DFT results

Q: What does r²SCAN with semicore states give for an O atom (bonded to 2 Ga and 1 Zn at 1.85 to 1.94 Å) in amorphous InGaZnO4 (melt-quench model no. 5, without defects) (remark: such values missed their lab check; a learned potential made the glass)?
A: The ¹⁷O quadrupole coupling C_Q (eQV_zz/h) is 5.22 MHz.